Simulation summary

## tetragonal FeMnF4 (I4_1md, tetragonal)
r2SCAN+rVV10 results
calculated density: 4.18 g cm⁻³
energy relative to the most stable decomposition products: 6 meV/atom
cohesive energy per atom: 4.63 eV per atom

## orthorhombic AlV3B2 (Pmmn, orthorhombic)
r²SCAN results
calculated density: 5.20 g cm⁻³
energy relative to the most stable decomposition products: 93 meV/atom
cohesive energy per atom: 5.63 eV per atom
density of states at the Fermi level: 0.52 per eV per atom

## monoclinic FeNiNaO4 (P2/m, monoclinic)
r²SCAN results
calculated E_gap: 0.00 eV

## orthorhombic BeCo3P2 (P2_12_12_1, orthorhombic)
r²SCAN results
average volume per atom: 9.8 Å3/atom

## monoclinic BiYCl6 (P2_1/m, monoclinic)
HSE results
calculated direct band gap: 4.30 eV

## Ca3MnAgBi3 (Cc)
r2SCAN+rVV10 results
highest magnetic moment on any atom: 4.24 Bohr magnetons
saturation magnetization: 0.00 T
FM stabilisation energy against the most favourable competing order: -32 meV per magnetic atom

## tetragonal RaRb2SiS4 (I-42m, tetragonal)
r2SCAN+rVV10 results
average volume per atom: 29.1 Å3/atom

## monoclinic InRb3H6 (P2_1/c, monoclinic)
r²SCAN results
calculated direct band gap: 2.51 eV

## tetragonal AlCsTe2 (I4/mcm, tetragonal)
HSE results
calculated direct band gap: 2.96 eV

## changchengite (IrBiS)
HSE results
calculated direct band gap: 1.68 eV

## inverse spinel magnesium cobaltite (Imma, orthorhombic)
r²SCAN results
highest magnetic moment on any atom: 2.68 Bohr magnetons
saturation magnetization: 0.00 T
FM stabilisation energy against the most favourable competing order: -39 meV per magnetic atom

## orthorhombic ThGdTe6 (Amm2, orthorhombic)
r2SCAN+rVV10 results
highest magnetic moment on any atom: 7.07 Bohr magnetons
saturation magnetization: 0.00 T
magnitude of the spin polarization at the Fermi level: 0.0 %
FM stabilisation energy against the most favourable competing order: -6 meV per magnetic atom

## monoclinic AuCu2CsTe2 (C2/m, monoclinic)
HSE results
calculated E_gap: 0.98 eV

## Y2ThS4 (Cmmm)
r²SCAN results
calculated density: 5.18 g cm⁻³
energy relative to the most stable decomposition products: 106 meV/atom
cohesive energy per atom: 5.94 eV per atom
density of states at the Fermi level: 0.40 per eV per atom

## monoclinic Fe2O3·5H2O (C2, monoclinic)
r2SCAN+rVV10 results
E_form: -1.14 eV per atom

## trigonal Th3Bi2O7Se2 (P-3m1, trigonal)
r²SCAN results
calculated direct band gap: 1.73 eV